tetragonal CaCuGe2Ru (space group I-4m2) by PET-OMat-S (machine-learned potential) → B0 91 GPa
orthorhombic BeCd3Se2Te2 (space group Cmm2) by GGA-PBEsol → B0 51 GPa
trigonal C2Ga2Ti3V (space group P3m1) by MACE-MPA-0 (machine-learned potential) → B0 153 GPa
tetragonal Li2PbRaSe4 (space group I-42m) by GGA-PBEsol → B0 33 GPa
orthorhombic Cd4HgS3Se2 (space group Imm2) by PET-OMat-S+D3(BJ) (machine-learned potential) → B0 54 GPa
Rh2CuInB (space group P4/mmm) by MACE-MPA-0 (machine-learned potential) → B0 176 GPa
tetragonal AsMnSr (space group P4/nmm) by r2SCAN+D3(BJ) (remark: not the ground state; doubtful: it relaxed to a cell whose proportions differ from the given one's by over 8%) → B0 25 GPa
hexagonal BaCu4Sr (space group P6/mmm) by GGA-PBEsol → B0 49 GPa
Li2InAlSe2S2 (space group C2) by GGA-PBEsol → B0 40 GPa
cubic Br6CdCs2Sr (space group Fm-3m) by PET-MAD-S 1.6 (machine-learned potential) → B0 22 GPa
orthorhombic CoCuPd (space group Imm2) by EAM (force field) → B0 148 GPa
tetragonal AlIn6Sb7 (space group I-4m2) by GGA-PBEsol → B0 44 GPa
trigonal AsB3PSb (space group P3m1) by PET-MAD-S 1.6 (machine-learned potential) → B0 135 GPa
tetragonal GaLaMn (space group P4/nmm) by HSE06 hybrid DFT (remark: not the ground state; doubtful) → B0 55 GPa
monoclinic GeS4Si3 (space group Cm) by r2SCAN+D3(BJ) → B0 31 GPa
monoclinic In2Li2Se3Te (space group C2) by GGA-PBEsol → B0 31 GPa
tetragonal Mo4NbPt2Rh (space group P-4m2) by MACE-MPA-0 (machine-learned potential) → B0 231 GPa
tetragonal Co4Mn3Sn (space group I4/mmm) by PET-OMat-S (machine-learned potential) → B0 192 GPa
Na2YScSeS3 (space group Pm) by GGA-PBEsol → B0 49 GPa
rhombohedral Al5As2PSb2 (space group R3m) by GGA-PBEsol → B0 65 GPa
Nb4B2SnTe (space group P-6m2) by HSE06 hybrid DFT → B0 165 GPa
MgSnPAs (space group Cc) by GGA-PBEsol → B0 55 GPa
orthorhombic MoTi3 (space group Cmmm) by GGA-PBEsol → B0 144 GPa
hexagonal CScTeY (space group P63mc) by PET-MAD-S 1.6 (machine-learned potential) → B0 89 GPa
hexagonal Ge2Mn6Si (space group P-62m) by GGA-PBEsol → B0 115 GPa
trigonal BiBr6CsSr (space group P312) by PET-OMat-S+D3(BJ) (machine-learned potential) → B0 10 GPa
trigonal N3NbTiZr (space group P312) by GGA-PBEsol → B0 279 GPa
orthorhombic HfN4VZr2 (space group Pmmm) by SevenNet-l3i5 (machine-learned potential) → B0 241 GPa
hexagonal CsPbSb (space group P63mc) by PET-MAD-S 1.6+D3(BJ) (machine-learned potential) → B0 20 GPa
trigonal In3NiPd (space group P3m1) by GGA-PBEsol → B0 110 GPa
tetragonal CoEuFeP2 (space group I-4m2) by MACE-MPA-0 (machine-learned potential) → B0 93 GPa
cubic Co2InMg (space group Fm-3m) by DFT-LDA → B0 149 GPa